Si(100)-(2×1) surface made up of H–Si–Si–OH dimers with all OH groups on one side of the row, band of the Si-O stretch of OH bonded to Si (2 modes per cell) at the reacting site before the step O-H* + Hf(NEtMe)4 → O-Hf(NEtMe)3* + HNEtMe, slab model with a cell area of 1.2 nm² by rev-vdW-DF2 (remark: not checked against measurements) => infrared intensity (per cell, field normal to the surface) 110 km/mol